{"formula": "InSbS4", "sg": "P2/m", "case": "sheet, 3 layers", "xc": "r2SCAN+rVV10", "VBM depth below vacuum [eV]": 6.60}